Calculated properties

| Formula | Method | Valence offset (film less substrate) [eV] |
|---|---|---|
| R-3m Al4C3(0001)/P21/c Bi2O3(010) | r²SCAN+rVV10 with HSE06 band edges | 1.21 |